When tetragonal MgTl2Pb (space group P4/nmm) is calculated with DFT-r2SCAN, the nearest neighbours (Mg–Pb) is 3.14 Å, the nearest neighbours (Mg–Tl) is 3.20 Å and the nearest neighbours (Tl–Tl) is 3.47 Å.